Relaxed structures from a DFT study of these cases:
- interstitial C in ZrSi (Cmcm)
- interstitial C next to a vacancy of Zr in ZrSi (Cmcm)
- C on Si's site in ZrSi (Cmcm)

They can include metastable forms and reference structures, such as a clean host or a free molecule. Learned potentials proposed many of the starting structures, and made any amorphous part.

A periodic cell (CSi95Zr96), relaxed in r2SCAN:
192
Lattice="15.0778 0 0 -7.5389 9.945 -11.2806 -7.5389 9.945 11.2806" pbc="T T T"
Si -5.658 9.167 -10.343
Si -1.885 9.171 -10.342
Si 1.889 9.167 -10.343
Si 5.654 9.16 -10.345
Zr -3.774 8.509 -8.464
Zr 0.004 8.509 -8.464
Zr 3.775 8.496 -8.46
Zr 7.534 8.496 -8.46
Si -5.686 10.725 -8.491
Si -1.885 10.722 -8.465
Si 1.917 10.725 -8.491
Si 5.654 10.699 -8.486
Zr -1.885 6.419 -6.582
Zr 1.886 6.419 -6.581
Zr 5.654 6.413 -6.578
Zr 9.423 6.419 -6.581
Si -5.657 9.176 -6.588
Si -1.885 9.173 -6.585
Si 1.888 9.176 -6.588
Si 5.654 9.164 -6.576
Zr -7.547 11.384 -6.599
Zr -3.778 11.39 -6.592
Zr 0.008 11.39 -6.592
Zr 3.778 11.384 -6.599
Si -3.768 5.748 -4.701
Si -0.001 5.748 -4.701
Si 3.768 5.747 -4.699
Si 7.541 5.747 -4.699
Zr -3.77 8.506 -4.705
Zr 0 8.506 -4.705
Zr 3.767 8.502 -4.7
Zr 7.541 8.502 -4.7
Si -5.658 10.722 -4.707
Si -1.885 10.726 -4.709
Si 1.888 10.722 -4.707
Si 5.654 10.717 -4.704
Zr -9.424 13.474 -4.703
Zr -5.652 13.479 -4.701
Zr -1.885 13.48 -4.705
Zr 1.883 13.479 -4.701
Si -11.31 15.694 -4.7
Si -7.538 15.694 -4.7
Si -3.765 15.703 -4.697
Si -0.004 15.703 -4.697
Si -0.009 4.191 -2.82
Si 3.767 4.196 -2.819
Si 7.541 4.196 -2.819
Si 11.317 4.191 -2.82
Zr -1.885 6.416 -2.821
Zr 1.88 6.413 -2.818
Zr 5.654 6.414 -2.819
Zr 9.429 6.413 -2.818
Si -5.651 9.171 -2.821
Si -1.885 9.173 -2.823
Si 1.882 9.171 -2.821
Si 5.654 9.169 -2.819
Zr -7.539 11.387 -2.822
Zr -3.769 11.392 -2.824
Zr -0.001 11.392 -2.824
Zr 3.769 11.387 -2.822
Si -7.538 14.143 -2.821
Si 3.768 14.143 -2.821
Si -3.764 14.154 -2.82
Si -0.005 14.154 -2.82
Zr -9.424 16.36 -2.819
Zr -5.651 16.367 -2.815
Zr -1.885 16.399 -2.808
Zr 1.882 16.367 -2.815
Zr -1.885 3.447 -0.957
Zr 1.879 3.52 -0.947
Zr 5.654 3.53 -0.941
Zr 9.429 3.52 -0.947
Si -3.759 5.738 -0.942
Si -0.01 5.738 -0.942
Si 3.767 5.747 -0.94
Si 7.542 5.747 -0.94
Zr -3.767 8.499 -0.94
Zr -0.002 8.499 -0.94
Zr 3.767 8.501 -0.939
Zr 7.541 8.501 -0.939
Si -5.653 10.72 -0.94
Si -1.885 10.72 -0.94
Si 1.883 10.72 -0.94
Si 5.654 10.719 -0.939
Zr -9.424 13.476 -0.941
Zr -5.651 13.476 -0.941
Zr -1.885 13.477 -0.941
Zr 1.882 13.476 -0.941
Si -11.31 15.692 -0.939
Si -7.537 15.692 -0.939
Si -3.769 15.705 -0.936
Si -0.001 15.705 -0.936
Zr -11.31 18.446 -0.939
Zr -7.537 18.446 -0.939
Zr -3.76 18.469 -0.926
Zr -0.009 18.469 -0.926
Zr -0.097 1.4 0.823
Zr 11.406 1.4 0.823
Zr 3.763 1.444 0.937
Zr 7.546 1.444 0.937
Si -0.013 4.172 0.926
Si 3.765 4.195 0.937
Si 7.543 4.195 0.937
Si 11.322 4.172 0.926
Zr -1.885 6.407 0.938
Zr 1.878 6.408 0.937
Zr 5.654 6.414 0.939
Zr 9.431 6.408 0.937
Si -5.653 9.166 0.942
Si -1.885 9.165 0.944
Si 1.883 9.166 0.942
Si 5.654 9.169 0.942
Zr -7.538 11.386 0.942
Zr -3.769 11.385 0.943
Zr -0.001 11.385 0.943
Zr 3.769 11.386 0.942
Si -7.538 14.142 0.94
Si -3.768 14.142 0.941
Si -0.001 14.142 0.941
Si 3.769 14.142 0.94
Zr -9.424 16.361 0.94
Zr -5.651 16.363 0.94
Zr -1.885 16.356 0.946
Zr 1.882 16.363 0.94
Zr -1.885 3.514 2.807
Zr 1.877 3.528 2.811
Zr 5.654 3.532 2.816
Zr 9.431 3.528 2.811
Si -3.767 5.736 2.815
Si -0.003 5.736 2.815
Si 3.767 5.747 2.819
Si 7.541 5.747 2.819
Zr -3.772 8.497 2.826
Zr 0.002 8.497 2.826
Zr 3.771 8.503 2.826
Zr 7.538 8.503 2.826
Si -5.655 10.716 2.826
Si -1.885 10.716 2.827
Si 1.886 10.716 2.826
Si 5.654 10.72 2.824
Zr -9.424 13.477 2.821
Zr -5.654 13.473 2.821
Zr -1.885 13.47 2.824
Zr 1.885 13.473 2.821
Si -11.31 15.696 2.819
Si -7.538 15.696 2.819
Si -3.769 15.689 2.823
Si 0 15.689 2.823
Si -0.002 4.194 4.696
Si 3.767 4.202 4.697
Si 7.541 4.202 4.697
Si 11.31 4.194 4.696
Zr -1.885 6.411 4.698
Zr 1.884 6.416 4.701
Zr 5.654 6.42 4.702
Zr 9.425 6.416 4.701
Si -5.665 9.171 4.714
Si -1.885 9.166 4.705
Si 1.896 9.171 4.714
Si 5.654 9.172 4.709
Zr -7.541 11.392 4.71
Zr -3.774 11.384 4.707
Zr 0.005 11.384 4.707
Zr 3.771 11.392 4.71
Si -7.538 14.145 4.7
Si -3.771 14.14 4.704
Si 0.001 14.14 4.704
Si 3.769 14.145 4.7
Zr -3.775 8.505 6.587
Zr 0.005 8.505 6.587
Zr 3.789 8.521 6.613
Zr 7.519 8.521 6.613
Si -5.672 10.726 6.6
Si -1.885 10.718 6.583
Si 1.903 10.726 6.6
Si 5.654 10.728 6.583
Zr -9.424 13.477 6.579
Zr -5.658 13.479 6.583
Zr -1.885 13.474 6.584
Zr 1.888 13.479 6.583
Si -5.659 9.172 8.47
Si -1.885 9.169 8.463
Si 1.89 9.172 8.47
Zr -7.614 11.386 8.536
Zr -3.771 11.39 8.462
Zr 0.001 11.39 8.462
Zr 3.845 11.386 8.536
Si 5.654 9.276 8.559
C 5.654 10.933 10.113
Si -5.652 10.72 10.337
Si -1.885 10.72 10.341
Si 1.882 10.72 10.337
